Simulation summary

PET-MAD-S 1.6 (machine-learned potential) predicts that the (110) face of Rh<sub>3</sub>NbTi<sub>2</sub> (P4/mmm) (6.2 Å film) has a surface energy of 2.17 J/m2.

DFT-LDA predicts that InTaO3 (C2/m) has a calculated smallest direct gap of 1.746 eV.